Calculations on the Mn–Sn complex (Mn_Ga–Sn_Ga) in GaN (charge 0, spin 5/2, about C1 symmetry, nucleus: Sn with 4 N at 2.00 to 2.05 Å, part of the defect, 3.24 Å from the atom with the most spin) with PBEsol on HSE06 geometries (remark: the isotropic part lacks core polarization) yield an isotropic ¹¹⁹Sn hyperfine coupling constant A_iso of -39.8 MHz and an anisotropic ¹¹⁹Sn hyperfine coupling constant b (A∥ = a + 2b) of -1.28 MHz.
Calculations on the Nb–Zn complex (Nb_Sn–Zn_Sn) in cassiterite (SnO2) (charge 0, spin 1/2, about Cs symmetry, nucleus: Sn with 6 O at 2.04 to 2.09 Å, 4.82 Å from the atom with the most spin, mean of 2 alike) with PBEsol on HSE06 geometries (remark: the isotropic part lacks core polarization) yield an isotropic ¹¹⁹Sn hyperfine coupling constant A_iso of 31.9 MHz and an anisotropic ¹¹⁹Sn hyperfine coupling constant b (A∥ = a + 2b) of -0.36 MHz.
Calculations on the P–Sn complex (P_Si–Sn_Si) in alpha-quartz SiO2 (charge 0, spin 1/2, about C1 symmetry, nucleus: Sn with 4 O at 1.96 to 2.17 Å, part of the defect and with the most spin) with HSE06 (remark: the isotropic part lacks core polarization) yield an isotropic ¹¹⁹Sn hyperfine coupling constant A_iso of -16124 MHz and an anisotropic ¹¹⁹Sn hyperfine coupling constant b (A∥ = a + 2b) of -213 MHz.
Calculations on the Sn–vacancy complex (Sn_Ga–V_As) in GaAs (charge +1, spin 1/2, about Cs symmetry, nucleus: Sn with 3 As at 2.71 to 2.73 Å, part of the defect, 3.32 Å from the atom with the most spin) with PBEsol on HSE06 geometries (remark: this charge is never the stable one; the isotropic part lacks core polarization) yield an isotropic ¹¹⁹Sn hyperfine coupling constant A_iso of -2151 MHz and an anisotropic ¹¹⁹Sn hyperfine coupling constant b (A∥ = a + 2b) of -32.2 MHz.
With HSE06, we obtain for Sn on C's site next to a vacancy of C in C (Fd-3m) (charge 0, spin 1, about D3d symmetry, nucleus: Sn with 6 C at 2.09 Å, part of the defect, 2.09 Å from the atom with the most spin) (remark: the isotropic part lacks core polarization) an isotropic ¹¹⁹Sn hyperfine coupling constant A_iso of 1105 MHz and an anisotropic ¹¹⁹Sn hyperfine coupling constant b (A∥ = a + 2b) of -17.7 MHz.
Calculations on In on Hf's site next to Sn on Hf's site in monoclinic HfO2 (P21/c) (charge 0, spin 1/2, about C1 symmetry, nucleus: Sn with 7 O at 2.03 to 2.44 Å, part of the defect, 5.22 Å from the atom with the most spin) with r2SCAN on HSE06 geometries (remark: a lower, rearranged state exists; the isotropic part lacks core polarization) yield an isotropic ¹¹⁹Sn hyperfine coupling constant A_iso of 3.53 MHz and an anisotropic ¹¹⁹Sn hyperfine coupling constant b (A∥ = a + 2b) of -0.15 MHz.